Calculated properties

1. aqueous conversion of [La(NO3)(OH)(H2O)6]⁺ (distorted dodecahedral, singlet, ligand bound by 1 O) to [La(NO3)(OH)(H2O)4]⁺ (pentagonal bipyramidal, singlet, ligand bound by 2 O), balanced by liquid water; ligand, in any protonation state: nitrate: ωB97M-V/SMD//B3LYP-D4 with no outer waters (remark: not checked against measurements) standard Gibbs energy change at 25 °C -9.6 kJ/mol
2. aqueous conversion of [Fe(C2O4)2(H2O)2]²⁻ (octahedral, quintet, ligand bound by 4 carboxyl O) to [Fe(C2O4)2(H2O)]²⁻ (trigonal bipyramidal, quintet, ligand bound by 4 carboxyl O), balanced by liquid water; ligand, in any protonation state: oxalate: ωB97M-V/SMD//B3LYP-D4 with no outer waters (remark: not checked against measurements) standard Gibbs energy change at 25 °C 8.6 kJ/mol
3. aqueous conversion of [CoI2(H2O)4] (octahedral, quartet) to [CoI2(H2O)2] (tetrahedral, quartet), balanced by liquid water: ωB97M-V/SMD//B3LYP-D4 with no outer waters (remark: not checked against measurements) standard Gibbs energy change at 25 °C 0.8 kJ/mol
4. the aqueous conversion of [Ce(C2H6O7P2)(H2O)7]²⁺ (tricapped trigonal prismatic, singlet, ligand bound by 2 phosphoryl O, protonated at alcohol O and phosphoryl O ×2) to [Ce(C2H6O7P2)(H2O)6]²⁺ (square antiprismatic, singlet, ligand bound by 2 phosphoryl O, protonated at alcohol O and phosphoryl O ×2), balanced by liquid water; ligand, in any protonation state: 1-hydroxyethane-1,1-diphosphonate: LC-ωPBE-D3(BJ)/SMD//B3LYP-D4 with no outer waters (remark: not checked against measurements) standard Gibbs energy change at 25 °C -19.3 kJ/mol
5. aqueous conversion of [Ce(CO3)(H2O)7]⁺ (capped square antiprismatic, doublet, ligand bound by 2 O) to [Ce(CO3)(H2O)6]⁺ (dodecahedral, doublet, ligand bound by 2 O), balanced by liquid water; ligand, in any protonation state: carbonate: LC-ωPBE-D3(BJ)/SMD//B3LYP-D4 with no outer waters (remark: not checked against measurements) standard Gibbs energy change at 25 °C -6.8 kJ/mol
6. aqueous conversion of [WCl(OH)3(H2O)2] (distorted octahedral, triplet) to [WOCl(OH)(H2O)3] (octahedral, singlet), balanced by liquid water: ωB97M-V/SMD//B3LYP-D4 with no outer waters (remark: not checked against measurements) standard Gibbs energy change at 25 °C 43.1 kJ/mol
7. the aqueous conversion of [Ce(C2H4NO2)2(OH)(H2O)3] (dodecahedral, doublet, ligand bound by 2 amine N and 2 carboxyl O) to [Ce(C2H4NO2)2(OH)(H2O)3] (pentagonal bipyramidal, doublet, ligand bound by 1 amine N and 2 carboxyl O), ligand, in any protonation state: glycinate: r2SCAN-D4/SMD//B3LYP-D4 with no outer waters (remark: not checked against measurements; Ce's f orbital was held fixed, which can move it by several kJ/mol) standard Gibbs energy change at 25 °C -2.7 kJ/mol
8. aqueous conversion of [Cr(C4H5O6)(H2O)4]²⁺ (octahedral, quartet, ligand bound by 1 alcohol OH and 1 carboxyl O, protonated at alcohol O, carboxyl O and coordinated alcohol O) to [Cr(C4H5O6)(H2O)5]²⁺ (octahedral, quartet, ligand bound by 1 carboxyl O, protonated at alcohol O ×2 and carboxyl O), balanced by liquid water; ligand, in any protonation state: L-tartrate: ωB97M-V/SMD//B3LYP-D4 with no outer waters (remark: not checked against measurements) standard Gibbs energy change at 25 °C -0.5 kJ/mol
9. the aqueous conversion of [Ge(HPO4)(H2PO4)(OH)3(H2O)]²⁻ (octahedral, singlet, ligand bound by 2 phosphoryl O, protonated at phosphoryl O ×3) to [Ge(HPO4)2(OH)2]²⁻ (tetrahedral, singlet, ligand bound by 2 phosphoryl O, protonated at phosphoryl O ×2), balanced by liquid water; ligand, in any protonation state: phosphate: LC-ωPBE-D3(BJ)/SMD//B3LYP-D4 with no outer waters (remark: not checked against measurements) standard Gibbs energy change at 25 °C -24.9 kJ/mol